Computed values

With r2SCAN+rVV10, we obtain for triclinic C17H14ClNO2 (P-1, no. 2) a C 2p orbital occupancy per atom of 2.8, an occupied C 2p band center relative to the valence band maximum of -4.98 eV, a H 1s orbital occupancy per atom of 0.7, an occupied H 1s band center relative to the valence band maximum of -5.73 eV, an O 2p orbital occupancy per atom of 4.2 and an occupied O 2p band center relative to the valence band maximum of -5.20 eV.